DFT results

compound; space group; theory; average volume per atom [A^3/atom]
monoclinic Ac1 La1 S2 Se2 Tl2; P2/m; r2SCAN; 32.0
tetragonal Cu1 Hf2 Nb2; I4/mmm; r2SCAN; 18.3
cubic As1 Ba1 Hg1 Na1; F-43m; PBEsol+D3(BJ); 26.5
monoclinic In6 Sb3 Se1 Te2; C2/m; PET-MAD-S 1.6 (machine-learned potential); 28.1